When Al2BeLi2Cs2As4 (space group Ibam, #72) is calculated with r²SCAN+rVV10, the density is 4.23 g/cm³, the energy above competing phases is 183 meV/atom and the cohesive energy is 3.11 eV/atom.
We ran r²SCAN+rVV10 on RbNaTeO3 (space group P21/c) and found that its density-of-states mass of the electrons is 1.04 mₑ, its density-of-states mass of the holes is 3.47 mₑ, its electrons' least distance to the next band, among the states near their edge is 0.18 eV, its electron mass in the lightest direction is 0.78 mₑ, its electron mass in the heaviest direction is 1.87 mₑ and its distance from the electrons' edge to the other spin's is 0.00 eV.
We ran DFT (r2SCAN) on BiAg7Mg8 (space group P4/mmm, #123) and found that its bulk modulus is 65 GPa.
When KSbO3-type potassium bismuthate is calculated with hybrid DFT (HSE06), the calculated least direct gap is 2.22 eV and the density is 5.88 g/cm³.
We ran hybrid DFT (HSE06) on W12Y11SbO48 (space group Cm, #8) and found that its volume is 13.0 Å³ per atom.
When the (101) surface of NbIr (space group P4/mmm) is calculated with DFT (PBEsol), the surface energy is 2.55 J/m².
When AlGaCuAgS4 (space group I-4, #82) is calculated with hybrid DFT (HSE06), the calculated least direct gap is 2.67 eV.
We ran hybrid DFT (HSE06) on SrSi4O9 (space group C2, #5) and found that its energy of formation is -2.96 eV per atom.
When Cr4Rb2O13 (space group P21/c, #14) is calculated with DFT (r2SCAN), the shear modulus is 7 GPa and the Young's modulus is 19 GPa.
We ran DFT (r2SCAN) on Ta2HfN2Se2 (space group P-3m1, #164) and found that its volume is 15.7 Å³ per atom.
When the (100) surface of Rh3Ni2Ta10 (space group Pnnm, #58) (spin polarization neglected) is calculated with DFT (r2SCAN), the work function is 4.41 eV.
When αII-vanadium oxyphosphate is calculated with hybrid DFT (HSE06), the calculated least direct gap is 3.73 eV.